Calculated properties

Formula & Functional & Remark & Forward barrier E$_a$,fwd, referenced to the adsorbed reactant [eV] \\
\hline
reaction Ru(C2H5)(Cp)* → Ru(C2H5)* + (Cp)* on Ru(10-15) & optB88-vdW//rev-vdW-DF2 & the same calculation in rev-vdW-DF2 missed its lab check & 0.25 \\
the reaction (MeCp)* → cyclo[C(CH2)CHCHCHCH]* + H* on Ir(211) & optB88-vdW//rev-vdW-DF2 & the same calculation in rev-vdW-DF2 missed its lab check & 0.60 \\